Simulation summary

compound & theory & shortest interfacial C–Mo bond, adsorbate C to surface Mo [angstrom] & shortest interfacial O–Mo bond, adsorbate O to surface Mo [angstrom] & intramolecular C–H bond length of the adsorbed species [angstrom] & intramolecular C–O bond length of the adsorbed species [angstrom] & intramolecular O–H bond length of the adsorbed species [angstrom] \\
\hline
CHOH on Mo(321) & rev-vdW-DF2 & 2.23 & 2.21 & 1.10 & 1.50 & 1.00 \\